{"formula": "SrAgSn₃", "sg": "I4mm, tetragonal", "case": "point defect V_{Sr}×", "xc": "r2SCAN meta-GGA", "change in net magnetic moment per vacancy [μB]": 0.00}
{"formula": "CuIn₂Sn₂", "sg": "P4bm, tetragonal", "xc": "r2SCAN meta-GGA", "net spin moment [μ_B/atom]": 0.00}
{"formula": "InSBr", "sg": "R3m", "case": "F on S's site", "xc": "the study of a defect in HSE06 (in r2SCAN+rVV10's lattice)", "HSE06 depth of the F donor level below the CBM [eV]": 0.47, "HSE06 acceptor ionisation energy of the defect, measured from the top of the valence band [eV]": 2.74, "deepest defect level from the nearest band edge (HSE06) [eV]": 0.47}
{"formula": "Mg15Hf16ZrN32", "sg": "P-4m2", "xc": "r2SCAN meta-GGA", "shear modulus of elasticity [GPa]": 162, "Young's modulus [GPa]": 387}
{"formula": "Li₅CoN₃", "sg": "C2/m, monoclinic", "case": "point defect V_{N}×", "xc": "r2SCAN meta-GGA", "change in net magnetic moment per vacancy [μB]": 0.88}
{"formula": "Ba₃BiO₅", "sg": "P2₁/c, monoclinic", "xc": "r2SCAN+rVV10", "formation energy from the elements [eV per atom]": -2.39}
{"formula": "Nb₇S₁₂F", "sg": "Cm, monoclinic", "xc": "r2SCAN+rVV10", "computed electronic band gap [eV]": 0.00}
{"formula": "ScCu₃As₂", "sg": "P3̄m1, trigonal", "xc": "r2SCAN meta-GGA", "crystallographic density Dx [g/cm^3]": 7.04, "decomposition energy (negative if stable) [meV/atom]": 73, "crystal binding energy relative to isolated atoms [eV per atom]": 4.04, "electronic DOS g(EF) [per eV per atom]": 0.07}
{"formula": "HfFeSb", "sg": "F4̄3m, cubic", "case": "compare: mixture", "xc": "RPBE against the same mixture relaxed again", "RPBE formation energy with respect to the mixture of competing phases [meV/atom]": 7}
{"formula": "SnV₁₁S₁₆", "sg": "P2/m, monoclinic", "xc": "HSE06 hybrid DFT", "computed smallest direct gap [eV]": 0.61}
{"formula": "CsSbSe₂", "sg": "C2/m, monoclinic", "case": "spin polarisation off", "xc": "r2SCAN meta-GGA", "computed electronic band gap [eV]": 2.04}
{"formula": "TaNiPt", "sg": "I4mm", "case": "(110) surface, no spin", "xc": "r2SCAN meta-GGA", "γ_surf [J/m²]": 2.03}
{"formula": "HfGeO₄", "sg": "P2₁/c, monoclinic", "xc": "r2SCAN meta-GGA", "crystallographic density Dx [g/cm^3]": 8.01, "decomposition energy (negative if stable) [meV/atom]": 193, "crystal binding energy relative to isolated atoms [eV per atom]": 6.24}
{"formula": "Cs2Rb", "sg": "P42/mnm", "xc": "r2SCAN meta-GGA", "largest local moment [μB]": 0.03, "saturation magnetic polarisation Js [T]": 0.00, "magnitude of the spin polarization at the Fermi level [%]": 0.00}
{"formula": "(CH₄)₈(CS₂)", "sg": "C2, monoclinic", "xc": "r2SCAN+rVV10", "cell volume per atom [Å^3/atom]": 10.1}
{"formula": "La4ZrN5", "sg": "I4", "case": "interstitial He", "xc": "r2SCAN meta-GGA", "binding energy of an extra helium atom to the host lattice [eV]": -1.51, "relaxation volume of one He interstitial [Å3]": 4.9, "change in the cell's net magnetic moment due to a single helium interstitial [μB]": 0.00}